DFT results

Si on the Ti site in tetragonal perovskite barium titanate (optimal growth conditions for doping, Si at -7.38 eV and Ti at -8.22 eV on a chemical-potential scale where the pure elements are 0) was studied in r2SCAN with HSE06 band edges + a polaron self-interaction correction (remark: the perfect host is probably unstable at 0 K; not checked against measurements), where its formation energy E_f of the defect with charge +1 for a Fermi level at the top of the valence band equals 0.75 eV.